Calculated properties

Crystal, Space group, System, Theory, Remark, top zone-centre optical mode [cm^-1]
NaYAs2O7, C2, -1% uniaxial strain along [100], GGA-PBEsol, without LO-TO splitting, 883
Pt3Ag2Cu, P-3m1, -, MACE-MPA-0 (machine-learned potential), without LO-TO splitting, 214